TiN(111), with a full layer of NH in the places of the next N, C atom (in C6H18N3Ti; bonded to 2 H, N and C; one of 2 alike) of the adsorbed product of the step N-Ti(NEtMe)3* + NH3 → N-Ti(NH2)(NEtMe)2* + HNEtMe (earlier: Ti(NEtMe)4 binds at N-H and loses NEtMe as HNEtMe), coverage 1.08 per nm²
functional: PBEsol ΔSCF on r2SCAN+rVV10 geometries
remark: its lab check passed, but had no case like this; an idealized termination; the product may have lower forms; the hole is probably overscreened in this small cell
C 1s core-level binding energy (CLBE, Fermi-level reference, aligned to one measured peak): 286.12 eV

Pd(111) (clean surface), C atom (in C2H5; bonded to 3 H and C; one of 2 alike) of reacted AlEt3 (split into C2H5Al (on Pd) and 2 × C2H5 (on Pd)), surface coverage 0.95 nm⁻²
functional: RPBE ΔSCF on r2SCAN+rVV10 geometries
remark: its lab check passed, but had no case like this; other products may be lower
C 1s core-level binding energy (CLBE, Fermi-level reference, aligned to one measured peak): 283.96 eV

bare Co(0001), C atom (in CO; bonded to O, and to Co of the surface; one of 2 alike) of the adsorbed product of the step Co(C5H5)(CO)* → Co(C5H5)* + CO* (earlier: CoCp(CO)2 dissociates at its bond to CO), coverage 1.19 per nm²
functional: r2SCAN ΔSCF on r2SCAN+rVV10 geometries
remark: its lab check passed, but had no case like this; the product may have lower forms
C 1s core-level binding energy (CLBE, Fermi-level reference, aligned to one measured peak): 285.77 eV

Ir(111) (clean surface), C atom (bonded to O and 3 C) of intact adsorbed tBuOH, surface coverage 0.98 nm⁻²
functional: RPBE ΔSCF on r2SCAN+rVV10 geometries
remark: its lab check passed, but had no case like this
C 1s core-level binding energy (CLBE, Fermi-level reference, aligned to one measured peak): 286.42 eV

α-cristobalite SiO2(101) with 4.9 Q³ silanols/nm², C atom (in C8H17FeN2; bonded to 2 N and C) of the adsorbed product of the step O-H* + Fe(iPr-amd)2 → O-Fe(iPr-amd)* + HiPr-amd (iPr-amd = N,N'-diisopropylacetamidinato), surface coverage 0.61 nm⁻²
functional: r2SCAN ΔSCF on r2SCAN+rVV10 geometries
remark: its lab check passed, but had no case like this; the product may have lower forms; less sure, as electrons probably drifted into a level that the hole pulls down
C 1s core ionization energy (relative to the vacuum level of the surface with no adsorbate, calibrated using one experimental peak): 291.79 eV

fluorinated monoclinic HfO2(001), with 7.6 bridging F per nm², C atom (bonded to 3 H and C; C-C 1.54 Å) of intact adsorbed ZnEt2, coverage 0.95 per nm²
functional: r2SCAN ΔSCF on r2SCAN+rVV10 geometries
remark: its lab check passed, but had no case like this; one of several forms of this termination; the surface is metastable, as it has a lower form
C 1s core ionization energy (relative to the vacuum level of the surface with no adsorbate, calibrated using one experimental peak): 289.90 eV

hydroxyl-covered hexagonal La2O3(0001) bearing 10.0 OH groups per square nanometer, C atom (in C12H29N3Ta; bonded to 2 H, N and C; 2.4 Å above the adsorbate-free surface's top heavy atom; one of 3 alike) of the adsorbed product of the step O-H* + Ta(NtBu)(NEt2)3 → O-Ta(NtBu)(NEt2)2* + HNEt2, surface coverage 0.83 nm⁻²
functional: HSE06 ΔSCF on r2SCAN+rVV10 geometries
remark: its lab check passed, but had no case like this; one of several forms of this termination; the surface is metastable, as it has a lower form; the product may have lower forms; a little less sure, as it converged slowly
C 1s core ionization energy (relative to the vacuum level of the surface with no adsorbate, calibrated using one experimental peak): 289.48 eV

pristine p(2×2)-reconstructed Ge(100) with buckled dimers, C atom (in C4H10Ga; bonded to 2 H, C and Ga; one of 2 alike) of reacted GaEt3 (split into C4H10Ga (on Ge) and C2H5 (on Ge)), surface coverage 0.78 nm⁻²
functional: r2SCAN ΔSCF on r2SCAN+rVV10 geometries
remark: its lab check passed, but had no case like this; other products may be lower
C 1s core ionization energy (relative to the vacuum level of the surface with no adsorbate, calibrated using one experimental peak): 288.12 eV

TaN(100) (cubic, clean, distorted), C atom (bonded to 3 H and N; one of 8 alike) of intact adsorbed Hf(NMe2)4, surface coverage 0.65 nm⁻²
functional: RPBE ΔSCF on r2SCAN+rVV10 geometries
remark: its lab check passed, but had no case like this; the thin slab distorts; the surface is metastable, as it has a lower form; the slab is probably too thin, so it may be 0.4 eV off; the hole is probably overscreened in this small cell; a charge-transfer final state, so the main line may lie higher
C 1s core-level binding energy (CLBE, Fermi-level reference, aligned to one measured peak): 286.98 eV

Ru(0001) fully covered with fcc-site H, C atom (in a molecule with no bond to the surface; bonded to 3 C and Ru; one of 2 alike) of intact adsorbed Ru(EtCp)2, surface coverage 0.99 nm⁻²
functional: PBEsol ΔSCF on r2SCAN+rVV10 geometries
remark: its lab check passed, but had no case like this; the hole is probably overscreened in this small cell
C 1s core-level binding energy (CLBE, Fermi-level reference, aligned to one measured peak): 284.39 eV

ZnO(0001) (wurtzite, hydroxylated, 5.6 bridging OH/nm²), C atom (in C4H10Al; bonded to 3 H and C; 4.0 Å above the adsorbate-free surface's top heavy atom) of reacted AlEt3 (split into C4H10Al (on O) and C2H5 (on Zn)), surface coverage 0.92 nm⁻²
functional: r2SCAN ΔSCF on r2SCAN+rVV10 geometries
remark: its lab check passed, but had no case like this; the slab has an unscreened polarization field; the slab's own field lowers the top's lines by roughly 0.2 eV against the substrate's; other products may be lower
C 1s core ionization energy (relative to the vacuum level of the surface with no adsorbate, calibrated using one experimental peak): 287.94 eV

W(110) (clean surface), C atom (bonded to 3 H and N; C-N 1.46 Å; one of 4 alike) of intact adsorbed Sn(NMe2)4, surface coverage 0.88 nm⁻²
functional: r2SCAN ΔSCF on r2SCAN+rVV10 geometries
remark: its lab check passed, but had no case like this; at best metastable, as a reacted form is lower
C 1s core-level binding energy (CLBE, Fermi-level reference, aligned to one measured peak): 285.21 eV

Mo(110), with half a layer of O in threefold hollows (2×1), C atom (bonded to 3 H and N; one of 2 alike) of intact adsorbed SiH3(NMe2), coverage 0.89 per nm²
functional: PBEsol ΔSCF on r2SCAN+rVV10 geometries
remark: its lab check passed, but had no case like this; at best metastable, as a reacted form is lower; the hole is probably overscreened in this small cell
C 1s core-level binding energy (CLBE, Fermi-level reference, aligned to one measured peak): 285.67 eV

amorphous Al2O3 on amorphous InGaZn4O7, added C atom (bonded to 3 O at 1.24 to 1.32 Å; 1.6 Å into the amorphous InGaZn4O7 from the interface) at C on O's site with added H (charge +7; 2.8 Å into the amorphous InGaZn4O7 from the interface) in a stack
functional: HSE06 ΔSCF
remark: atoms' shifts narrowly missed their lab check; one small model of the interface; includes a wider rearrangement of the stack; an unsure alignment; atoms move off their sites
XPS binding energy of C 1s from the valence-band edge of amorphous InGaZn4O7, with single-line calibration to experiment: 288.96 eV

amorphous InGaZnO4 with 6.9 OH groups/nm², C atom (bonded to 3 H and N; one of 6 alike) of intact adsorbed Ga(NMe2)3, surface coverage 0.86 nm⁻²
functional: PBEsol ΔSCF on r2SCAN+rVV10 geometries
remark: its lab check passed, but had no case like this; one small patch, and a learned potential made the glass; the surface is metastable, as it has a lower form; a bond of the surface opens
C 1s core ionization energy (relative to the vacuum level of the surface with no adsorbate, calibrated using one experimental peak): 290.63 eV

hydroxylated α-Al2O3(1-102) substrate with 4.1 × 10¹⁴ terminal and 4.1 × 10¹⁴ bridging OH groups per cm², C atom (bonded to H and 2 C; one of 5 alike) of intact adsorbed aniline, surface coverage 0.82 nm⁻²
functional: HSE06 ΔSCF on r2SCAN+rVV10 geometries
C 1s core ionization energy (relative to the vacuum level of the surface with no adsorbate, calibrated using one experimental peak): 289.77 eV

bare monoclinic ZrO2(-111), C atom (in C2F3O2; bonded to 3 F and C) of reacted CF3COOH (split into C2F3O2 (on Zr) and H (on O)), coverage 0.75 per nm²
functional: PBEsol ΔSCF on r2SCAN+rVV10 geometries
remark: its lab check passed, but had no case like this; other products may be lower
C 1s core ionization energy (relative to the vacuum level of the surface with no adsorbate, calibrated using one experimental peak): 297.12 eV

Cu(111) (clean surface), C atom (bonded to 2 H, N and C) of intact adsorbed (3-dimethylaminopropyl)dimethylindium, surface coverage 1.14 nm⁻²
functional: PBEsol ΔSCF on r2SCAN+rVV10 geometries
remark: its lab check passed, but had no case like this; partly dissociated, with a bond stretched by over 18%; at best metastable, as a reacted form is lower
C 1s core-level binding energy (CLBE, Fermi-level reference, aligned to one measured peak): 285.28 eV

bare (0001)-oriented β-Si3N4 surface, C atom (in C2F2; bonded to C and F, and to Si of the surface) of reacted hexafluorobutadiene (split into C2F3 (on N and Si), C2F2 (on N and Si) and F (on Si)), surface coverage 0.67 nm⁻²
functional: PBEsol ΔSCF on r2SCAN+rVV10 geometries
remark: its lab check passed, but had no case like this; the surface is metastable, as it has a lower form; other products may be lower
C 1s core ionization energy (relative to the vacuum level of the surface with no adsorbate, calibrated using one experimental peak): 291.44 eV

hydroxylated anatase TiO2(001), with 4.7 terminal OH per nm², C atom (in C6H16N2Ti; bonded to 3 H and C; one of 2 alike) of the adsorbed product of the step O-H* + O-Ti(NEtMe)3* → (O)2Ti(NEtMe)2* + HNEtMe (earlier: Ti(NEtMe)4 binds at O-H and loses NEtMe as HNEtMe), coverage 0.78 per nm²
functional: HSE06 ΔSCF on r2SCAN+rVV10 geometries
remark: its lab check passed, but had no case like this; the real surface's full reconstruction is left out; the product may have lower forms
C 1s core ionization energy (relative to the vacuum level of the surface with no adsorbate, calibrated using one experimental peak): 290.30 eV

clean (110)-oriented GaAs surface, C atom (in C2H6Al; bonded to 3 H and Al; C-Al 1.97 Å) of the adsorbed product of the step AlMe3 → AlMe2* + Me*, surface coverage 0.74 nm⁻²
functional: HSE06 ΔSCF on r2SCAN+rVV10 geometries
remark: its lab check passed, but had no case like this; the product may have lower forms
C 1s core ionization energy (relative to the vacuum level of the surface with no adsorbate, calibrated using one experimental peak): 288.37 eV

Si(100)-(2×1), with one F on each dimer atom, C atom (bonded to H, 2 C and Hf; one of 5 alike) of intact adsorbed HfCp(NMe2)3, coverage 0.85 per nm²
functional: r2SCAN ΔSCF on r2SCAN+rVV10 geometries
remark: its lab check passed, but had no case like this; partly dissociated, with a bond stretched by over 18%; at best metastable, as a reacted form is lower
C 1s core ionization energy (relative to the vacuum level of the surface with no adsorbate, calibrated using one experimental peak): 290.57 eV

clean (10-10)-oriented AlN surface, C atom (in C12H10Co2O6; bonded to H, 2 C and 2 Co) of reacted dicobalt hexacarbonyl tert-butylacetylene (rearranged), surface coverage 0.59 nm⁻²
functional: PBEsol ΔSCF on r2SCAN+rVV10 geometries
remark: its lab check passed, but had no case like this; other products may be lower; less sure, as electrons probably drifted into a level that the hole pulls down
C 1s core ionization energy (relative to the vacuum level of the surface with no adsorbate, calibrated using one experimental peak): 290.40 eV

clean (111)-oriented Cu2O surface, C atom (in C2H5; bonded to 2 H and C, and to O of the surface) of reacted ZnEt2 (split into C2H5Zn (on Cu and O) and C2H5O (with O from the slab, with no bond to the surface)), surface coverage 0.81 nm⁻²
functional: HSE06 ΔSCF on r2SCAN+rVV10 geometries
remark: its lab check passed, but had no case like this; another termination may be more stable; the surface is metastable, as it has a lower form; includes a rearrangement of the slab; other products may be lower; less sure, as electrons probably drifted into a level that the hole pulls down
C 1s core ionization energy (relative to the vacuum level of the surface with no adsorbate, calibrated using one experimental peak): 291.40 eV

amorphous Ta2O5 with 4.7 OH per nm², C atom (in C3H9Si; bonded to 3 H and Si; one of 3 alike) of reacted SiMe3Cl (split into C3H9Si (on O) and Cl (with no bond to the surface)), coverage 0.79 per nm²
functional: HSE06 ΔSCF on r2SCAN+rVV10 geometries
remark: its lab check passed, but had no case like this; one small patch, and a learned potential made the glass; the surface is metastable, as it has a lower form; other products may be lower
C 1s core ionization energy (relative to the vacuum level of the surface with no adsorbate, calibrated using one experimental peak): 288.24 eV

bare NiSi(010), in the setting Pnma, whose b is the shortest axis, C atom (bonded to 3 H and N; one of 4 alike) of intact adsorbed Hf(NEtMe)4, coverage 0.44 per nm²
functional: PBEsol ΔSCF on r2SCAN+rVV10 geometries
remark: its lab check passed, but had no case like this; the thin slab distorts; the surface is metastable, as it has a lower form; a charge-transfer final state, so the main line may lie higher
C 1s core-level binding energy (CLBE, Fermi-level reference, aligned to one measured peak): 286.28 eV

adsorbate-free CoSi2(111) cut to expose an intact Si-Co-Si sandwich layer, C atom (bonded to 3 H and C) of intact adsorbed HNEtMe, surface coverage 0.91 nm⁻²
functional: r2SCAN ΔSCF on r2SCAN+rVV10 geometries
remark: its lab check passed, but had no case like this; the hole is probably overscreened in this small cell
C 1s core-level binding energy (CLBE, Fermi-level reference, aligned to one measured peak): 285.63 eV

Si0.5Ge0.5(100), with OH on each dimer's Si and H on its Ge, on alternate sides of the row, C atom (in C5H2F6O2; bonded to 3 F and C; one of 2 alike) of reacted hexafluoroacetylacetone (enol) (inserted into a surface Ge-Si bond), coverage 0.82 per nm²
functional: r2SCAN ΔSCF on r2SCAN+rVV10 geometries
remark: its lab check passed, but had no case like this; one random arrangement of the alloy; other products may be lower; less sure, as electrons probably drifted into a level that the hole pulls down
C 1s core ionization energy (relative to the vacuum level of the surface with no adsorbate, calibrated using one experimental peak): 296.65 eV

bare TiSi2 (001) substrate (C54 phase), C atom (in C6H18HfN3; bonded to 3 H and N; C-N 1.47 Å; one of 5 alike) of reacted HfCp(NMe2)3 (split into C6H18HfN3 (on Si and Ti) and C5H5 (on Ti)), surface coverage 0.64 nm⁻²
functional: PBEsol ΔSCF on r2SCAN+rVV10 geometries
remark: its lab check passed, but had no case like this; the thin slab distorts; the surface is metastable, as it has a lower form; other products may be lower
C 1s core-level binding energy (CLBE, Fermi-level reference, aligned to one measured peak): 285.47 eV